With r2SCAN on r2SCAN+rVV10 cells, we obtain for Si4O5N2 (amorphous) (remark: a learned potential made the glass) a static dielectric constant of 4.71 and an electronic dielectric constant of 2.55.
With r2SCAN on r2SCAN+rVV10 cells, we obtain for CaMgSi2O6 (amorphous) (remark: a learned potential made the glass) a static dielectric constant of 7.91 and an electronic dielectric constant of 2.63.